[HSE06-D3(BJ)//r2SCAN+rVV10] F-covered Ge(110) with one adatom bound to each topmost Ge, etch step (*Ge)GeF3 + *Ge-F → *Ge + *Ge + GeF4(g) (GeF4 leaving, with a neighbour's F; once the site has reacted with 2 F2), in-plane cell area of 1.36 nm² (remark: not checked against measurements; may include the relief of strain in an etched pit; other bonds change too): reaction energy to the adsorbed products, before desorption = 0.81 eV
[ωB97M-V/SMD//B3LYP-D4] second intermediate in the aqueous cleavage of the Sn-O bond of Sn(OH)3-OIn(OH)2(H2O) (a cluster model of an oxide of In, Ga, Zn or Sn, such as IGZO or ITO) by H3PO4, 3 further explicit waters, etchant at 1 mol/L, a path on which the metal first binds the new group; at this point: with the bond whole and a new group other than water on the metal: WBI of the Sn–O bond to the leaving group = 0.20, IAO atomic charge on the departing O atom = -0.70 e
[PBEsol ΔSCF on HSE06 geometries] HfO2 with an interfacial layer of SiO2 on Si0.75Ge0.25(001) strained to match silicon, Ge atom (bonded to 1 B at 2.08 Å, 2 Si at 2.38 to 2.40 Å and 1 Ge at 2.43 Å; bonded to the added B; 1.7 Å into the Si0.75Ge0.25 from the Si0.75Ge0.25/SiO2 interface at the channel's lower face) at a Si dangling bond (backed by two Ge and one O) with B in place of the Si (charge 0; 0.9 Å into the Si0.75Ge0.25 from the Si0.75Ge0.25/SiO2 interface at the channel's lower face) in a stack (remark: atoms' shifts narrowly missed their lab check; one small model of the interface; the alloy is an ordered stand-in): Ge 2p core-level shift relative to the same atom in the defect-free structure = -0.04 eV, initial-state part of the defect-induced Ge 2p BE shift (same atom, with vs. without the defect) = -0.05 eV, Ge 2p chemical shift due to final-state effects, relative to the same atom in the defect-free system = 0.01 eV
[harmonic transition-state theory on rev-vdW-DF2] elementary step CH3OH* → CH2OH* + H* on Ru(0001) precovered with 1.3 cyclopentadienyl groups per nm², A = 1.59 nm² (remark: this method missed its lab check on clean surfaces' barriers): log₁₀ of the forward rate constant kf (s⁻¹) at 200 °C = 6.2, log₁₀ of the forward rate constant kf (s⁻¹) at 300 °C = 7.2, log₁₀ of the forward rate constant kf (s⁻¹) at 400 °C = 7.9, lg(k_rev/s⁻¹) at 300 °C, site-normalised, unit coverages = 4.7
[TASK] Ge_Si defect near the polar-face SiO2/4H-SiC interface, within the 4H-SiC layer, 1.4 Å from its C-polar (000-1) face adjoining SiO2 at interface 2, site bonded to 4 C (remark: one site in one model; shallow levels aren't counted): equilibrium defect charge for any Fermi-level position in the band gap of 4H-SiC = 0.00 e
[r2SCAN] monoclinic HfO2 [P21/c], Ni on Hf's site, charge -2, 2 unpaired electrons: Ni displacement from the ideal lattice site = 0.23 Å
[r2SCAN] Zn2SnO4 (P4122) with a 6.25% Ta fraction on the Sn sublattice (7.7×10²⁰ cm⁻³), neutral dopants on a regular lattice, r2SCAN cell of the dopant-free crystal (remark: not checked against measurements): spin–orbit coupling (SOC) contribution to the Fermi level position above the conduction band bottom for rigid-band filling of the pure host to the same electron density = 0.000 eV
[r2SCAN+rVV10] bare molybdenum (110) substrate, band of the skeletal bend at Si bonded to three F and Mo (mixed with the Mo-F stretch of F bonded to Mo and Si; the lower in wavenumber of 2 such; one mode per cell) at the reacting site before the step F* + SiF3* → SiF4 (earlier: SiF4 dissociates at its bond to F), simulation cell of 1.1 nm² (remark: such values missed their lab check in r2SCAN+rVV10): harmonic frequency ω = 312 cm⁻¹